Calculated properties

compound & symmetry & system & theory & magnetic moment per atom [μB per atom] \\
\hline
NiTaF$_6$ & P4/mmm & P4/mmm ordered phase, 67% dissimilar pairs & DFT (PBEsol) & 0.20 \\